Calculated properties

Mo3Se3S2Te (space group P1); rev-vdW-DF2 (remark: doubtful: it includes the strain energy of another functional's geometry); formation enthalpy: -0.56 eV/atom
SnMoS4 (space group Amm2); LDA (remark: doubtful: it includes the strain energy of another functional's geometry); formation enthalpy: -0.47 eV/atom
Be2Si2P3Sb (space group C2); LAK (remark: doubtful: it includes the strain energy of another functional's geometry); formation enthalpy: -0.25 eV/atom
Ca2La4Pd3Pt3 (space group I4/mmm); mBEEF (remark: doubtful: it includes the strain energy of another functional's geometry); formation enthalpy: -0.96 eV/atom
Ca2PbSnO6 (space group P2_1/c); r²SCAN; formation enthalpy: -2.22 eV/atom
SnVS4 (space group R3m); r2SCAN+D3(BJ); formation enthalpy: -0.60 eV/atom
GaAlSb2 (space group Pmm2); vdW-DF2 (remark: doubtful: it includes the strain energy of another functional's geometry); formation enthalpy: -0.19 eV/atom
Ga4InSb5 (space group Imm2); PET-OMAD-S (machine-learned potential); formation enthalpy: -0.11 eV/atom
ScIr3B2 (space group P6/mmm); r²SCAN; formation enthalpy: -0.68 eV/atom
CdHg4S3Te2 (space group R3m); N12; formation enthalpy: -0.12 eV/atom
BeCd2Se3 (space group P3m1); LDA; formation enthalpy: -0.52 eV/atom
Nb2Co3Cu (space group R-3m); HSE06 (remark: doubtful: the cells may be in different spin or electronic states, so their differences needn't come from the stated change); formation enthalpy: 0.40 eV/atom
Au3Cu2In (space group P-6m2); r²SCAN; formation enthalpy: 0.08 eV/atom
ScZrRuCo (space group F-43m); LDA; formation enthalpy: -0.53 eV/atom
Mn5SbAs4 (space group Immm); PBEsol; formation enthalpy: 0.04 eV/atom
CaAl3Au4 (space group P4/mmm); PET-MAD-S 1.6 (machine-learned potential); formation enthalpy: -0.42 eV/atom